Calculated properties

compound & case & functional & remark & E_sol, Lu from bixbyite Lu2O3, monoclinic HfO2 given off [eV per Lu] & change in the vacuum level difference across the slab relative to the undoped slab (surface closer to the dopants minus surface farther away) [eV] \\
\hline
slab model of the monoclinic HfO2 (001) surface (P21/c, free-standing, 6 cation layers) & 2 × 1 lateral supercell, no passivation, Lu_Hf ×2 and V_O ×1 per 53 Å² cell, dopants in the outermost cation plane & LDA on r2SCAN+rVV10 geometries & not checked against measurements & -0.276 & -0.41 \\
slab model of the monoclinic Hf0.5Zr0.5O2 (-111) surface (P21/c, free-standing, 6 cation layers) & Hf/Zr alternating plane by plane, clean surfaces, 2 substitutional Lu at Hf sites with 1 O vacancy in a 44 Å² lateral cell, dopants in the surface cation layer & r2SCAN on r2SCAN+rVV10 geometries & not checked against measurements & -0.121 & -0.88 \\